Computed values

[r2SCAN+rVV10] H/GaN(0001), with the reaction site excluded from the H coverage, reaction SiH2Cl2(g) + NH2* → NH(SiH2Cl)* + HCl(g) (exchange with a surface group; the molecule's Si atom gives one of its own H atoms to the leaving group, and takes the surface's) at a surface Ga atom, H coverage of 3/4 monolayer, adjacent Ga-H group, surface supercell of 1.05 nm² (remark: other bonds change too; the saddle covers only a later part of the step; the surface rearranged as it relaxed): Si-N distance at the transition state (a bond that the reaction forms) = 1.73 Å, Si-H distance at the transition state (a bond that the reaction forms) = 2.77 Å, H-Cl distance at the transition state (a bond that the reaction forms) = 2.90 Å, Si-Cl distance at the transition state (a bond that the reaction breaks) = 3.44 Å, Si-H distance at the transition state (a bond that the reaction breaks) = 1.47 Å, N-H distance at the transition state (a bond that the reaction breaks) = 1.96 Å